{"compound": "ScAl4N5 (scandium aluminum nitride)", "space_group": "I-4m2, #119", "system": "under uniaxial strain of -0.75% in the [100] direction", "method": "r²SCAN", "strain energy per atom [meV per atom]": 0.629, "uniaxial tensile stress (negative in compression) [GPa]": -2.227}
{"compound": "As1 Cu1 Ga2 Te2", "space_group": "I-4m2, #119", "method": "r²SCAN", "remark": "without LO-TO splitting", "highest optical phonon frequency at Γ [cm-1]": 249}
{"compound": "Mo3 S5 Te1", "space_group": "P31m, #157", "method": "rVV10", "formation energy from the elements [eV/atom]": -0.66}
{"compound": "Cu8Ag intermetallic", "space_group": "I4/mmm, #139", "method": "PET-OMat-S (machine-learned potential)", "formation energy from the elements [eV/atom]": 0.04}
{"compound": "Cs4 Na4 Po1 Te3", "space_group": "I4mm, #107", "method": "revM11", "calculated min. direct gap [eV]": 6.267}
{"compound": "Sn5Si3 (tin silicide)", "space_group": "Cm, #8", "method": "WC", "formation energy from the elements [eV/atom]": 0.12}
{"compound": "Rb2CaCl2I2", "space_group": "I4/mmm", "method": "GGA-PBEsol", "elastic stiffness constant C13 [GPa]": 5.65, "elastic stiffness constant C33 [GPa]": 27.15, "elastic stiffness constant C44 [GPa]": 3.72, "polycrystalline Poisson's ratio ν (Hill average)": 0.293, "polycrystalline longitudinal elastic wave velocity vl [km s⁻¹]": 2.817, "polycrystalline shear wave velocity [km s⁻¹]": 1.523}
{"compound": "Bi2CrAlO6 (bismuth chromium aluminum oxide)", "space_group": "R3, #146", "system": "lattice fixed to that of Bi2CrGaO6", "method": "SevenNet-l3i5 (machine-learned potential)", "lowest optical phonon frequency at Γ (imaginary shown as negative) [cm-1]": 73.66}
{"compound": "C1 Ge3", "space_group": "P3m1, #156", "method": "GGA-PBEsol", "near-Fermi-level density of states (DOS, window half-width ≈ 0.2 eV) [states/eV per atom]": 0.297}
{"compound": "S4 Se4 Sn2 Ti1 Zr1", "space_group": "C2/m, #12", "method": "r²SCAN+D3(BJ)", "lowest optical phonon frequency at Γ (imaginary shown as negative) [cm-1]": -50.85}
{"compound": "InGa2AlP4 (indium gallium aluminum phosphide)", "space_group": "P3m1, #156", "system": "lattice fixed to that of InGa2AlAs4", "method": "evGW0@r²SCAN", "calculated min. direct gap [eV]": 1.699}
{"compound": "Al3 Cu3 Hf3 Ir2 Ni1", "space_group": "Imm2, #44", "method": "r²SCAN", "calculated VBM–CBM gap [eV]": 0.00}
{"compound": "Ag2ZnPbS4", "space_group": "I-4", "system": "-1% biaxial strain in the (001) plane", "method": "PET-OMat-S (machine-learned potential)", "lowest optical phonon frequency at Γ (imaginary shown as negative) [cm-1]": 31.31}
{"compound": "WMoVC3 (tungsten molybdenum vanadium carbide)", "space_group": "P-6, #174", "method": "PET-OMat-S (machine-learned potential)", "elastic stiffness constant C44 [GPa]": 189.0, "polycrystalline Poisson's ratio ν (Hill average)": 0.247, "polycrystalline longitudinal elastic wave velocity vl [km s⁻¹]": 7.840, "polycrystalline shear wave velocity [km s⁻¹]": 4.545, "ΘD (elastic) [K]": 695.7}
{"compound": "Zn3SeTe2", "space_group": "Imm2", "method": "MS2", "CBM effective mass [m_0]": 0.11}
{"compound": "Hf2 S3 Se3 Ti1", "space_group": "P1, #1", "method": "optB88-vdW", "remark": "doubtful", "CBM effective mass [m_0]": 0.58}